First-principles data

r2SCAN run on sinoite (Si2ON2), rhodium on the silicon site finished: Q_Bader(Rh), q = +1 = 1.43 e, Q_Bader(Rh), q = 0 = 1.30 e, Q_Bader(Rh), q = -3 = 0.37 e, Q_Bader(Rh), q = -4 = -0.03 e
r2SCAN run on CuAu-ordered GaAlAs2 (P-4m2), Rh on Ga's site, an ordered alloy finished: Q_Bader(Rh), q = +2 = -0.03 e, Q_Bader(Rh), q = +1 = -0.03 e, Q_Bader(Rh), q = -2 = -0.12 e